First-principles data

At the r²SCAN+U level, Cu3Ge2Nb2O12 (Pn-3) shows a fully quasiharmonic direction-averaged coefficient of linear thermal expansion at 300 K (r²SCAN+U) of 5.5 ppm/°C and a percentage of the positive CTE contribution offset by negative-Grüneisen modes at 300 K (r2SCAN+U) of 0.00 %. According to r²SCAN+U, LaNiO₂(O₂) (P1̄) has a fully quasiharmonic direction-averaged coefficient of linear thermal expansion at 300 K (r²SCAN+U) of 7.9 ppm/°C and a percentage of the positive CTE contribution offset by negative-Grüneisen modes at 300 K (r2SCAN+U) of 5 %.